{"compound": "rhombohedral Li1 O3 Re1", "space_group": "R3c, No. 161", "method": "r2SCAN+rVV10", "transport spin polarization for the optimal current direction [%]": 0.0, "maximal altermagnetic spin-splitting energy [eV]": 0.00, "average altermagnetic spin splitting [eV]": 0.000, "E(lowest non-altermagnetic order) − E(lowest altermagnetic order) [meV per magnetic atom]": -28.3}
{"compound": "MoBO3", "space_group": "R-3c", "method": "r2SCAN+U", "transport spin polarization for the optimal current direction [%]": 0.0, "maximal altermagnetic spin-splitting energy [eV]": 0.00, "average altermagnetic spin splitting [eV]": 0.000, "E(lowest non-altermagnetic order) − E(lowest altermagnetic order) [meV per magnetic atom]": -3.8}
{"compound": "rutile MoO2", "space_group": "P42/mnm", "method": "r2SCAN+U", "transport spin polarization for the optimal current direction [%]": 0.0, "maximal altermagnetic spin-splitting energy [eV]": 0.00, "average altermagnetic spin splitting [eV]": 0.000, "E(lowest non-altermagnetic order) − E(lowest altermagnetic order) [meV per magnetic atom]": -179.3}
{"compound": "cubic Ce1 Mn2", "space_group": "Fd-3m, No. 227", "method": "r2SCAN", "transport spin polarization for the optimal current direction [%]": 21, "maximal altermagnetic spin-splitting energy [eV]": 0.78, "average altermagnetic spin splitting [eV]": 0.104, "E(lowest non-altermagnetic order) − E(lowest altermagnetic order) [meV per magnetic atom]": 53.8}
{"compound": "triclinic As1 Bi1 Mn1 O5", "space_group": "P-1, No. 2", "method": "r2SCAN+U", "transport spin polarization for the optimal current direction [%]": 0.0, "maximal altermagnetic spin-splitting energy [eV]": 0.00, "average altermagnetic spin splitting [eV]": 0.000}
{"compound": "monoclinic Cu1 F4 Mn1", "space_group": "Cc, No. 9", "method": "r2SCAN", "transport spin polarization for the optimal current direction [%]": 0.0, "maximal altermagnetic spin-splitting energy [eV]": 0.00, "average altermagnetic spin splitting [eV]": 0.000, "E(lowest non-altermagnetic order) − E(lowest altermagnetic order) [meV per magnetic atom]": -6.1}
{"compound": "tetragonal Co1 F6 Li2", "space_group": "P4_2/mnm, No. 136", "method": "r2SCAN", "transport spin polarization for the optimal current direction [%]": 0.0, "maximal altermagnetic spin-splitting energy [eV]": 0.00, "average altermagnetic spin splitting [eV]": 0.000, "E(lowest non-altermagnetic order) − E(lowest altermagnetic order) [meV per magnetic atom]": -1.4}
{"compound": "cubic F3 Fe1", "space_group": "Fd-3m, No. 227", "method": "r2SCAN+U", "transport spin polarization for the optimal current direction [%]": 0.0, "maximal altermagnetic spin-splitting energy [eV]": 0.00, "average altermagnetic spin splitting [eV]": 0.000, "E(lowest non-altermagnetic order) − E(lowest altermagnetic order) [meV per magnetic atom]": 0.0}
{"compound": "rhombohedral Al1 Fe1 La2 O6", "space_group": "R-3, No. 148", "method": "r2SCAN+U", "transport spin polarization for the optimal current direction [%]": 0.0, "maximal altermagnetic spin-splitting energy [eV]": 0.00, "average altermagnetic spin splitting [eV]": 0.000}
{"compound": "orthorhombic Cs2 Mn3 S4", "space_group": "Ibam, No. 72", "method": "r2SCAN+rVV10", "transport spin polarization for the optimal current direction [%]": 0.0, "maximal altermagnetic spin-splitting energy [eV]": 0.00, "average altermagnetic spin splitting [eV]": 0.000}
{"compound": "CeScMn4", "space_group": "I-4m2", "method": "r2SCAN", "transport spin polarization for the optimal current direction [%]": 0.0, "maximal altermagnetic spin-splitting energy [eV]": 0.00, "average altermagnetic spin splitting [eV]": 0.000}
{"compound": "Ti4O5", "space_group": "I4/m", "method": "r2SCAN+U", "transport spin polarization for the optimal current direction [%]": 0.0, "maximal altermagnetic spin-splitting energy [eV]": 0.00, "average altermagnetic spin splitting [eV]": 0.000, "E(lowest non-altermagnetic order) − E(lowest altermagnetic order) [meV per magnetic atom]": -167.0}